DFT results

* GaN, Li incorporated on the Ga sublattice next to Ca incorporated on the Ga sublattice (LiGa–CaGa), charge -2, spin 1/2, about Cs symmetry, nucleus: Ga with 4 N at 1.92 to 1.96 Å, 4.65 Å from the atom with the most spin, mean of 2 alike: hybrid DFT (HSE06) (remark: the isotropic part lacks core polarization) principal ⁶⁹Ga hyperfine value (smallest in size) 0.59 MHz, principal ⁶⁹Ga hyperfine value (middle in size) 0.67 MHz, principal ⁶⁹Ga hyperfine value (largest in size) 5.74 MHz